## Ti3TaC4 in Cmmm, orthorhombic
r2SCAN results
rms displacement at 298 K (C, a): 0.057 Å
rms displacement at 298 K (C, b): 0.056 Å
rms displacement at 298 K (C, c): 0.056 Å

## AlTaO4 in C2/m, interstitial O
r²SCAN with HSE06 band edges results
remark: further charges may be stable
transition level above valence band (+2/+1): 0.13 eV

## rock-salt niobium carbide in Fm-3m, cubic
B3LYP results
formation energy: -0.6 eV/atom
measured: formation enthalpy = -140.4 kJ/mol (298 K)

## SrAu2GeS4 in I222, orthorhombic
GW (G₀W₀@r²SCAN) results
calculated band gap: 2.0 eV

## CsAuBr6 in P-1, triclinic, 197Au Mössbauer spectrum
r²SCAN+rVV10 results
quadrupole splitting (Au): -0.51 mm/s
field gradient Vzz (Au): -4.74 ×10²¹ V/m²
field gradient's asymmetry (Au): 0.17

## orthorhombic barium titanate (100)/tetragonal lithium hydroxide (001) interface
r²SCAN+rVV10 results
work of separation: 0.71 J/m²
interface dipole: 2.27 eV

## MnCu5 in C2/m
r²SCAN+SOC results
magnetic anisotropy constant: 0.073 MJ/m³
magnetic anisotropy energy: 0.033 meV per magnetic atom
magnetic anisotropy field: 0.28 T
magnetic hardness parameter: 0.46
bound on the energy product: 84 kJ/m³

## CoRhF6 in P-1, triclinic
HSE06 results
calculated least direct gap: 1.10 eV

## KBBF in R-3c, rhombohedral, for T = 300 K
r2SCAN results
lattice thermal conductivity (a): 5.0 W/(m K)
lattice thermal conductivity (b): 5.0 W/(m K)
lattice thermal conductivity (c): 1.3 W/(m K)
measured: KBe2(BO3)F2 (R32): thermal conductivity = 2.5 W/(m K) (single crystal)

## Sr2Co(BO3)2 in C2/m, monoclinic, for T = 300 K
r²SCAN+U results
lattice thermal conductivity (a): 3.5 W/(m K)
lattice thermal conductivity (b): 3.7 W/(m K)
lattice thermal conductivity (c): 3.3 W/(m K)

## cubic actinium dihydride (111) contact on rhombohedral chromium germanium telluride (0001)
r²SCAN+rVV10 with HSE06 band edges results
remark: this method failed a lab check: a barrier's change between two metals on one substrate
electron barrier: 0.23 eV
hole barrier: 0.32 eV

## HgPtO2 in R-3m, rhombohedral
r2SCAN results
field gradient Vzz (Hg): 15.8 ×10²¹ V/m²
field gradient's asymmetry (Hg): 0.00
quadrupole coupling size (Hg): 148 MHz
highest NQR line (Hg): 74.0 MHz

## C10H8MnN6O4S2 in P-1
r²SCAN+rVV10 shifted to the HSE06 gap results
direct absorption at 589 nm: 4.4 per μm

## ZnVF5 in P21/c, monoclinic
r²SCAN+SOC results
orbital moments (spins along [1 0 0.20], V): -0.039 μB

## Ca2Pd3AuSi4 in P-4m2, 197Au Mössbauer spectrum
r2SCAN results
quadrupole splitting (Au): 0.06 mm/s
field gradient Vzz (Au): 0.53 ×10²¹ V/m²
field gradient's asymmetry (Au): 0.00

## Mg3IrAg2 in Cmmm, orthorhombic
r2SCAN results
field gradient Vzz (Ir): 4.59 ×10²¹ V/m²
field gradient's asymmetry (Ir): 0.20
quadrupole coupling size (Ir): 90.6 MHz
highest NQR line (Ir): 45.6 MHz

## KCr4VSe8 in P-1, triclinic
r2SCAN results
volume: 22 Å³/atom

## YAgAu in P4/nmm, tetragonal
r2SCAN results
quadrupole coupling size (Au): 201 MHz
highest NQR line (Au): 100 MHz

## BaAuTe2 in I-42d, tetragonal, 197Au Mössbauer spectrum
r²SCAN+rVV10 results
quadrupole splitting (Au): 1.49 mm/s
field gradient Vzz (Au): 14.1 ×10²¹ V/m²
field gradient's asymmetry (Au): 0.00

## WTe2 in Pmn21
r²SCAN+SOC results
remark: The undoped crystal's own electrons and holes change the coefficient by 10 μV/K or more up to 10²⁰ per cm³ at 300 K, up to 10²¹ at 600 K and up to 10²¹ at 900 K, and the second set's often at heavier doping and lower temperature too. Those values, of which some even have their sign reversed, hang on the overlap, and on giving electrons and holes the same relaxation time. r2SCAN can close a real gap
undoped Seebeck coefficient (c, 600 K): -7 μV/K
undoped Seebeck coefficient (c, 900 K): 0 μV/K

## Zr2NiPt9 in P4/mmm, tetragonal
r2SCAN results
field gradient Vzz (Ni): -1.03 ×10²¹ V/m²
field gradient's asymmetry (Ni): 0.15

## ZrPt3 in contact with CdZnTe2(001)
r2SCAN results
interface energy: 1.27 J/m²

## ScMgIr2 in P4/mmm, tetragonal, 193Ir Mössbauer spectrum
r2SCAN results
isomer shift against Ir metal (Ir): 0.45 mm/s
quadrupole splitting (Ir): -1.72 mm/s
field gradient Vzz (Ir): -10.8 ×10²¹ V/m²
field gradient's asymmetry (Ir): 0.43

## Tl2HfSe3 in P21/m, monoclinic, Nb substituting for Hf (Nb(Hf))
HSE06 results
transition level above valence band (+1/0): 0.11 eV
transition level below conduction band (+1/0): 0.91 eV
transition level above valence band (0/-1): 0.65 eV
transition level below conduction band (0/-1): 0.38 eV

## RhCu6Au2 in P6/mmm, hexagonal
r2SCAN results
field gradient Vzz (Au): -21.0 ×10²¹ V/m²
field gradient's asymmetry (Au): 0.00
quadrupole coupling size (Au): 277 MHz
highest NQR line (Au): 139 MHz

## Yb(OH)2Cl in Pnma, orthorhombic, for T = 300 K
r²SCAN+rVV10 results
frequency below which heat is carried in 100 nm grains (90%): 309 cm-1

## VRh in Cmmm, orthorhombic, XPS V 2p signal, reference: vanadium, in space group 229
r2SCAN results
binding energy from the Fermi level: 512.37 eV
screening part of the shift: -0.42 eV

## Ba2Mg(BO3)2 in R-3m, electrons
HSE06+SOC results
Seebeck coefficient at 300 K (doping 1e+18 per cm³): -512 μV/K
Seebeck coefficient at 300 K (doping 1e+19 per cm³): -325 μV/K
Seebeck coefficient at 300 K (doping 1e+20 per cm³): -184 μV/K
Seebeck coefficient at 300 K (doping 1e+21 per cm³): -52 μV/K

## CuAu2Br6 in P21/c, monoclinic
r²SCAN+rVV10 results
quadrupole coupling size (Au): 96.5 MHz
highest NQR line (Au): 48.6 MHz

## interface between CuZn(110) and lithium chloride (001)
r²SCAN+rVV10 results
spacing: 3.29 Å

## Ba3LaRuIrO9 in P63mc
r2SCAN results
field gradient Vzz (Ir): 40.8 ×10²¹ V/m²
field gradient's asymmetry (Ir): 0.06
quadrupole coupling size (Ir): 805 MHz
highest NQR line (Ir): 403 MHz

## MnNiPd6 in P4/mmm, tetragonal
r2SCAN results
energy above hull: 30 meV/atom
states at Fermi level: 0.88 per eV per atom
unenhanced Sommerfeld coefficient: 16.48 mJ/(mol K²)